Compound, Symmetry, Case, Functional, Result
CuBO₃, "Pnma, orthorhombic", temperature: 300, Boltzmann equation in the hybrid HSE06, "orientationally averaged κph at room temperature from the BTE with HSE06 force constants 3.63 W/mK; phonon thermal conductivity κph at room temperature in the direction of poorest heat conduction, calculated with HSE06 2.90 W/mK; maximum-to-minimum directional phonon thermal conductivity ratio at room temperature from HSE06 1.5; mean fractional phonon linewidth ⟨Γ/ω⟩ at room temperature from HSE06 4.7 %; wave-like tunneling fraction of κL at room temperature from the Boltzmann transport equation with HSE06 9.97 %"
RhCsTe₂, "P6₃/mmc, hexagonal", -, r2SCAN+rVV10, magnetic moment per atom 0.00 μB per atom
Be₃CoV₃B₂, "P-62m, hexagonal", -, r²SCAN, enthalpy of formation -0.40 eV atom⁻¹
Ti₃SeS₅, "Pmn2₁, orthorhombic", -, DD-RSH-CAM with spin-orbit coupling, calculated bandgap 0.52 eV
HgSr₂As₂(010) surface, "Cmc2₁, orthorhombic", -, r2SCAN+rVV10, surface energy σ 0.83 J/m2
AlPdMg₄Ca, "Cmcm, orthorhombic", -, r²SCAN, magnetic moment per atom 0.00 μB per atom
Li3Pd4Be16Al, P-43m, spin-orbit: if heavy, r²SCAN, "minimum over directions of the phonon-limited resistivity ρ at room temperature (r2SCAN, with SOC correction if any) 13.89 μΩ cm; maximum-to-minimum directional resistivity ratio from r2SCAN with any spin-orbit coupling correction 1.00; ρph(77 K) from Ziman's formula (r2SCAN, with any SOC correction) 0.75 μΩ cm; temperature coefficient of the phonon-limited resistivity at room temperature 0.510 % per K; Drude relaxation time at room temperature (r2SCAN, with any spin-orbit correction) 21.8 fs; plasma frequency (r2SCAN, with any SOC correction) 4.02 eV"
LaHfN2, Fd-3m, -, "r2SCAN, for the best-conducting or the mean polarisation", lowest plasmon resonance energy (max-conductivity or avg. polarization) 2.16 eV
Zn₂CaBaO₄, "Cm, monoclinic", -, r²SCAN, enthalpy of formation -2.27 eV atom⁻¹
zinc germanium dinitride, "I-42d, tetragonal", temperature: 300, "Boltzmann equation in PET-MAD, on a structure that the potential relaxed and DFT didn't", "relative coherence contribution to the lattice thermal conductivity at room temperature (BTE, machine-learned potential) 0.56 %; relative weight of the four-phonon channel in the scattering of phonons that carry heat, from MLIP-based Boltzmann transport at room temperature 3.5 %; phonon MFP at 50% of cumulative κL at room temperature from the Boltzmann transport equation with an MLIP 302.6 nm; a-axis lattice thermal conductivity at room temperature (BTE, machine-learned potential) 62.42 W/mK; lattice thermal conductivity κb at room temperature from BTE calculations with an ML potential 62.42 W/mK; c-axis κ_lat at room temperature from Boltzmann transport with a machine-learned force field 67.49 W/mK"
Cr₃O₅, "P-1, triclinic", -, "HSE06, on the structure from r2SCAN+U", optical dielectric constant ε∞ calculated with HSE06 5.40
InGa2Ta3N8, P4332, no spin, r2SCANh, calculated bandgap 1.43 eV
Au2SbAsTe2, P21, -, "AMSET without the carriers' screening of phonons (r2SCAN's bands fitted to HSE06's, with spin-orbit coupling)", AMSET-calculated electron mobility μe at 600 K 560 cm2/V·s; Seebeck coefficient calculated with AMSET at 600 K and an electron concentration of 10¹⁹ cm⁻³ -323 μV/K; AMSET electron mobility along the second-best axis at 600 K 597 cm2/V·s; polar optical phonon scattering rate of electrons in the pure crystal at 600 K 8.4 per ps; POP share of the total electron scattering rate at 600 K (pure crystal) 79 %; electrical conductivity at an electron concentration of 10¹⁹ cm⁻³ and 600 K (AMSET) 514 S/cm
Nb₅Ba₂O₉, "P4/mmm, tetragonal", -, r²SCAN, enthalpy of formation -2.82 eV atom⁻¹
ZnAu₄Sr, "P-6m2, hexagonal", -, "r2SCAN, from the Fermi surface", average plasma frequency ωp 5.99 eV
MgLi₆Cl₈, "P-42m, tetragonal", -, r²SCAN, magnetic moment per atom 0.00 μB per atom
chalcopyrite zinc silicon diphosphide, "I-42d, tetragonal", -, "HSE06 with spin-orbit coupling where it matters, at 300 K", HSE06 electron DOS mass 0.43 m_0
Cu₃TlS₂, "P2₁/c, monoclinic", -, r2SCAN's bands fitted to HSE06's (with spin-orbit coupling), SOC-included HSE06 gap of the input bands 1.05 eV
Al₃Pd₅, "Pbam, orthorhombic", -, anisotropic Eliashberg theory in r2SCAN, "Tc (anisotropic Eliashberg, r2SCAN) 0.0 K"
AlLaTeO₆, "P-6c2, hexagonal", temperature: 300, r²SCAN, "r2SCAN Boltzmann-transport lattice thermal conductivity κl along the best-conducting direction at room temperature 11.71 W/mK; directionally averaged lattice thermal conductivity κl at room temperature for a monoisotopic composition (Peierls–Boltzmann equation, r2SCAN) 11.67 W/mK; four-phonon contribution to the total scattering rate of heat-carrying phonons at room temperature (BTE, r2SCAN) 2.9 %; Λ50 at room temperature (phonon BTE, r2SCAN) 50.0 nm; lattice contribution to the thermal conductivity along a at room temperature (Boltzmann transport, r2SCAN functional) 11.71 W/mK; lattice contribution to the thermal conductivity along b at room temperature (Boltzmann transport, r2SCAN meta-GGA) 11.71 W/mK"
Mg₂Ca, "Fd-3m, cubic", -, r²SCAN, ρ 1.73 g cm⁻³; ΔE vs. competing phases -54 meV per atom; DOS(EF) 0.64 per eV per atom
Ag2MgSnTe4, I-4, "temperature: 900, bands: hse06, carriers: electrons, doping: 19", "strained cells' levels (r2SCAN, without spin-orbit coupling)", deformation potential constant E1 for electrons 3.9 eV
Pb₄AsP₃, "P-3, trigonal", temperature: 300, r2SCAN+rVV10, c-axis lattice thermal conductivity at room temperature from the Boltzmann transport equation with r2SCAN 0.63 W/mK
HfBi₂O₄F₂, "I4/mmm, tetragonal", -, HSE, calculated bandgap 4.06 eV